Calculated properties

SnSiO4 [I41/amd], neutral Sn vacancy, 36-atom cell, from the pure elements / DFT-LDA (remark: doubtful) / defect formation enthalpy ΔH_f: 12.6 eV
Pd6ZnHg [P-6m2, no. 187], neutral Zn_Pd center (site 2 of 2), 24-site supercell, all Δμ = 0 relative to the elemental phases / PET-OMat-S (machine-learned potential) / defect formation enthalpy ΔH_f: -0.9 eV
TaNb2C3 [P-3m1, no. 164], neutral V_C center (next to 3 Nb and 3 Ta), 24-site supercell, all Δμ = 0 relative to the elemental phases / DFT (PBE) / defect formation enthalpy ΔH_f: 0.5 eV
Mg3Sn [P63/mmc], neutral Sn vacancy, 24-atom cell, Sn-rich / DFT (r2SCAN) / defect formation enthalpy ΔH_f: 1.6 eV
CaMn2Si4O12 [C2], neutral O vacancy (site 3 of 6), 38-atom cell, from the pure elements / DFT (PBEsol) / defect formation enthalpy ΔH_f: 4.9 eV
SiGe [C2/c, no. 15], neutral V_Ge center, Ge-rich environment, 32 atoms per supercell / DFT (PBEsol) / defect formation enthalpy ΔH_f: 1.4 eV
Mg2CdZn3O6 [R3, no. 146], neutral V_Mg center (site 2 of 2), 24-site supercell, all Δμ = 0 relative to the elemental phases / DFT (r2SCAN) (remark: doubtful: it includes the strain energy of another functional's geometry) / defect formation enthalpy ΔH_f: 9.1 eV
Sn2GeSiO8 [Cmmm], neutral H interstitial, 24-atom cell, from the pure elements / DFT (PBEsol) (remark: doubtful: it includes the strain energy of another functional's geometry) / defect formation enthalpy ΔH_f: 0.6 eV
PtCuAl4 [R-3m, no. 166], neutral C_i center, 24-site supercell, all Δμ = 0 relative to the elemental phases / DFT (PBEsol) / defect formation enthalpy ΔH_f: 2.5 eV
TiBrCl [P4/nmm, no. 129], neutral V_Cl center, 24-site supercell, all Δμ = 0 relative to the elemental phases / DFT (PBEsol) (remark: doubtful: it includes the strain energy of another functional's geometry) / defect formation enthalpy ΔH_f: 3.5 eV
NbWSe2Te2 [P3m1, no. 156], neutral Se_Te center (next to 3 W), 24-site supercell, all Δμ = 0 relative to the elemental phases / rev-vdW-DF2 / defect formation enthalpy ΔH_f: -0.7 eV
HfTa4C5 [C2/m], neutral C vacancy (next to 2 Hf and 4 Ta), 30-atom cell, from the pure elements / PET-OMat-S (machine-learned potential) / defect formation enthalpy ΔH_f: 0.6 eV
ZnSiO3 [R32, no. 155], neutral V_Si center, 40-site supercell, all Δμ = 0 relative to the elemental phases / DFT-LDA (remark: doubtful: it includes the strain energy of another functional's geometry) / defect formation enthalpy ΔH_f: 11.5 eV
TiGaAl [I41md], neutral Al vacancy (next to 2 Al, 4 Ga and 6 Ti), 24-atom cell, from the pure elements / DFT (PBEsol) / defect formation enthalpy ΔH_f: 2.0 eV
Mg2STe [P3m1], neutral S vacancy, 36-atom cell, from the pure elements / DFT-LDA (remark: doubtful: it includes the strain energy of another functional's geometry) / defect formation enthalpy ΔH_f: 4.4 eV
CuAu-ordered Ga2PAs [P-4m2], neutral As-on-Ga antisite, 32-atom cell, from the pure elements / AM05 (remark: doubtful: it includes the strain energy of another functional's geometry) / defect formation enthalpy ΔH_f: 2.3 eV
silver subfluoride (Ag2F) [P-3m1], neutral F vacancy, 27-atom cell, F-rich / DFT (r2SCAN) / defect formation enthalpy ΔH_f: 3.3 eV
Ge5STe4 [Cm], neutral Te vacancy (site 4 of 4), 30-atom cell, from the pure elements / rev-vdW-DF2 (remark: doubtful: it includes the strain energy of another functional's geometry) / defect formation enthalpy ΔH_f: 2.5 eV
ScGa2Al3N6 [C2/m, no. 12], neutral V_Ga center, 36-site supercell, all Δμ = 0 relative to the elemental phases / r²SCAN+SOC (remark: doubtful: it includes the strain energy of another functional's geometry) / defect formation enthalpy ΔH_f: 5.3 eV
TaMoS4 [P-6m2, no. 187], neutral S_Mo center, 24-site supercell, all Δμ = 0 relative to the elemental phases / optB88-vdW (remark: doubtful: it includes the strain energy of another functional's geometry) / defect formation enthalpy ΔH_f: 5.6 eV
Ga3Al2InN3P3 [P31m, no. 157], neutral V_N center, 36-site supercell, all Δμ = 0 relative to the elemental phases / DFT-LDA (remark: doubtful: it includes the strain energy of another functional's geometry) / defect formation enthalpy ΔH_f: 3.0 eV
Hf [Fm-3m], neutral Hf interstitial, 27-atom cell, from the pure elements / DFT (r2SCAN) (remark: doubtful: it includes the strain energy of another functional's geometry) / defect formation enthalpy ΔH_f: 4.3 eV
CuO [P42/mmc, no. 131], neutral V_O center, O-rich environment, 32 atoms per supercell / DFT (r2SCAN) / defect formation enthalpy ΔH_f: 2.2 eV
NbO2 [I41/a, no. 88], neutral V_O center (site 2 of 2), Nb-rich environment, 24 atoms per supercell / DFT (PBEsol) / defect formation enthalpy ΔH_f: 2.0 eV